First-principles data

Compound & Symmetry & System & Functional & Remark & Result \\
\hline
Al$_7$BN$_8$ & Cm, No. 8 & P at the B position, atomically ordered alloy, each species in equilibrium with its pure elemental phase & rev-vdW-DF2 with HSE06 band edges & not checked against measurements & E$_{form}$ (E$_F$ at midgap) 1.16 eV; stable charge state q at midgap E$_F$ 2 e \\
wurtzite BeO & - & P in an interstitial position, μ$_i$ = μ$_i$(pure element) for every species & rev-vdW-DF2 with HSE06 band edges & a lower state may be missing; not checked against measurements & E$_{form}$ (E$_F$ at midgap) 11.26 eV; stable charge state q at midgap E$_F$ 0.00 e \\
ferroelectric TaLiO$_3$ & - & Ar in an interstitial position, μ$_i$ = μ$_i$(pure element) for every species & HSE06 & a lower state may be missing; the guest may have taken a host atom's site; not checked against measurements & E$_{form}$ (E$_F$ at midgap) 4.98 eV; stable charge state q at midgap E$_F$ 0.00 e; ΔE$_f$(q = +4) with the Fermi energy at the VBM -1.36 eV; ΔE$_f$(q = +3) with the Fermi energy at the VBM -0.09 eV; ΔE$_f$(q = +2) with the Fermi energy at the VBM 1.39 eV; ΔE$_f$(q = 0) with the Fermi energy at the VBM 4.98 eV \\
romarchite (SnO) & - & Cu in an interstitial position, μ$_i$ = μ$_i$(pure element) for every species & r2SCAN+rVV10 with HSE06 band edges & an unsure finite-size correction; a lower state may be missing; not checked against measurements & E$_{form}$ (E$_F$ at midgap) 1.74 eV; stable charge state q at midgap E$_F$ 1 e \\
In$_4$AsP$_3$ & P$\bar{4}$3m, No. 215 & O at the P position, atomically ordered alloy, each species in equilibrium with its pure elemental phase & rev-vdW-DF2 with HSE06 band edges & not checked against measurements & E$_{form}$ (E$_F$ at midgap) -1.33 eV; stable charge state q at midgap E$_F$ 1 e \\
w-AlN & - & W in an interstitial position, μ$_i$ = μ$_i$(pure element) for every species & HSE06 & a lower state may be missing; a hybrid suits this metal reservoir poorly; not checked against measurements & E$_{form}$ (E$_F$ at midgap) 10.34 eV; stable charge state q at midgap E$_F$ 2 e; ΔE$_f$(q = +3) with the Fermi energy at the VBM 2.60 eV; ΔE$_f$(q = +2) with the Fermi energy at the VBM 4.74 eV; ΔE$_f$(q = +1) with the Fermi energy at the VBM 7.70 eV; ΔE$_f$(q = 0) with the Fermi energy at the VBM 11.51 eV \\
zinc-blende GeSi & - & Zn at the Ge position, μ$_i$ = μ$_i$(pure element) for every species & r2SCAN with HSE06 band edges & not checked against measurements & E$_{form}$ (E$_F$ at midgap) 1.51 eV; stable charge state q at midgap E$_F$ -2 e \\
polar orthorhombic ZrO$_2$ & - & Ir at the Zr position, μ$_i$ = μ$_i$(pure element) for every species & r2SCAN with HSE06 band edges & not checked against measurements & E$_{form}$ (E$_F$ at midgap) 10.11 eV; stable charge state q at midgap E$_F$ -1 e \\
Al$_7$ScN$_8$ & Cm, No. 8 & Cl at the N position, ordered-alloy cell, site 2a, Al coordination number 4, mean distance to these Al atoms 1.94 Å, with elemental reference states as the atomic chemical potentials & HSE06 & not checked against measurements & E$_{form}$ (E$_F$ at midgap) 2.03 eV; stable charge state q at midgap E$_F$ 2 e; ΔE$_f$(q = +2) with the Fermi energy at the VBM -3.35 eV; ΔE$_f$(q = 0) with the Fermi energy at the VBM 6.15 eV \\
cubic Dy$_2$O$_3$ & - & S at the O position, μ$_i$ = μ$_i$(pure element) for every species & r2SCAN with HSE06 band edges & the guest's 4f shell is frozen; not checked against measurements & E$_{form}$ (E$_F$ at midgap) 4.01 eV; stable charge state q at midgap E$_F$ 0.00 e \\
orthorhombic GeSe & - & B at the Ge position, μ$_i$ = μ$_i$(pure element) for every species & r2SCAN+rVV10 with HSE06 band edges & not checked against measurements & E$_{form}$ (E$_F$ at midgap) 1.53 eV; stable charge state q at midgap E$_F$ 1 e \\
tetragonal perovskite TiBaO$_3$ & - & Ni at the Ba position, μ$_i$ = μ$_i$(pure element) for every species & rev-vdW-DF2 with HSE06 band edges & the perfect host is probably unstable at 0 K; not checked against measurements & E$_{form}$ (E$_F$ at midgap) 6.34 eV; stable charge state q at midgap E$_F$ 0.00 e \\
HfO2 & Pca21 & Sn on Hf's site, with the pure elements as reservoirs & r2SCAN with HSE06 band edges & not checked against measurements & E$_{form}$ (E$_F$ at midgap) 6.26 eV; stable charge state q at midgap E$_F$ 0.00 e \\
α-Ga$_2$O$_3$ & R$\bar{3}$c, No. 167 & Na at the Ga position, μ$_i$ = μ$_i$(pure element) for every species & r2SCAN with HSE06 band edges & not checked against measurements & E$_{form}$ (E$_F$ at midgap) 3.69 eV; stable charge state q at midgap E$_F$ -2 e \\
B$_4$C & Cm, No. 8 & Ti in an interstitial position, μ$_i$ = μ$_i$(pure element) for every species & HSE06 & a lower state may be missing; a hybrid suits this metal reservoir poorly; not checked against measurements & E$_{form}$ (E$_F$ at midgap) 4.59 eV; stable charge state q at midgap E$_F$ 1 e; ΔE$_f$(q = +4) with the Fermi energy at the VBM 0.87 eV; ΔE$_f$(q = +3) with the Fermi energy at the VBM 0.93 eV; ΔE$_f$(q = +2) with the Fermi energy at the VBM 1.41 eV; ΔE$_f$(q = +1) with the Fermi energy at the VBM 2.70 eV \\
ceria (CeO2) & Fm-3m & interstitial Na, with the pure elements as reservoirs & HSE06 & a lower state may be missing; not checked against measurements & E$_{form}$ (E$_F$ at midgap) -0.33 eV; stable charge state q at midgap E$_F$ 1 e; ΔE$_f$(q = +1) with the Fermi energy at the VBM -2.14 eV \\
B-Ta2O5 & C2/c & Bi on Ta's site, with the pure elements as reservoirs & rev-vdW-DF2 with HSE06 band edges & not checked against measurements & E$_{form}$ (E$_F$ at midgap) 7.88 eV; stable charge state q at midgap E$_F$ -2 e \\
zinc-blende GaP & - & N in an interstitial position, μ$_i$ = μ$_i$(pure element) for every species & HSE06 & a lower state may be missing; not checked against measurements & E$_{form}$ (E$_F$ at midgap) 2.76 eV; stable charge state q at midgap E$_F$ 0.00 e; ΔE$_f$(q = +1) with the Fermi energy at the VBM 2.30 eV; ΔE$_f$(q = 0) with the Fermi energy at the VBM 2.76 eV; ΔE$_f$(q = -1) with the Fermi energy at the VBM 4.20 eV \\
tetragonal GeO$_2$ & - & Sb at the Ge position, μ$_i$ = μ$_i$(pure element) for every species & r2SCAN with HSE06 band edges & not checked against measurements & E$_{form}$ (E$_F$ at midgap) 0.88 eV; stable charge state q at midgap E$_F$ 1 e \\
rhombohedral YOF & R-3m & Sb on Y's site, with the pure elements as reservoirs & rev-vdW-DF2 with HSE06 band edges & not checked against measurements & E$_{form}$ (E$_F$ at midgap) 6.76 eV; stable charge state q at midgap E$_F$ 0.00 e \\
rhombohedral Sb$_2$Te$_3$ & - & As in an interstitial position, μ$_i$ = μ$_i$(pure element) for every species & HSE06 & an unsure finite-size correction; a lower state may be missing; not checked against measurements & E$_{form}$ (E$_F$ at midgap) 1.68 eV; stable charge state q at midgap E$_F$ -1 e; ΔE$_f$(q = -1) with the Fermi energy at the VBM 1.89 eV \\
CuAu-ordered AlGaAs$_2$ & - & Pb at the Al position, atomically ordered alloy, each species in equilibrium with its pure elemental phase & r2SCAN with HSE06 band edges & not checked against measurements & E$_{form}$ (E$_F$ at midgap) 2.01 eV; stable charge state q at midgap E$_F$ 1 e \\
HfZrO4 & P-1 & B on Zr's site, an ordered alloy, with the pure elements as reservoirs & HSE06 & a hybrid suits this metal reservoir poorly; not checked against measurements & E$_{form}$ (E$_F$ at midgap) 5.40 eV; stable charge state q at midgap E$_F$ -1 e; ΔE$_f$(q = +3) with the Fermi energy at the VBM 4.09 eV; ΔE$_f$(q = -1) with the Fermi energy at the VBM 8.12 eV \\
Te-I & - & As in an interstitial position, μ$_i$ = μ$_i$(pure element) for every species & HSE06 & an unsure finite-size correction; a lower state may be missing; not checked against measurements & E$_{form}$ (E$_F$ at midgap) 2.13 eV; stable charge state q at midgap E$_F$ 1 e; ΔE$_f$(q = +3) with the Fermi energy at the VBM 1.67 eV; ΔE$_f$(q = +1) with the Fermi energy at the VBM 1.77 eV; ΔE$_f$(q = 0) with the Fermi energy at the VBM 2.14 eV; ΔE$_f$(q = -1) with the Fermi energy at the VBM 2.56 eV \\